1. rhombohedral ordered Mg₀.₂Cd₀.₈Se₀.₄Te₀.₆ (No. 160), at 2 GPa: LDA computed band gap 0.31 eV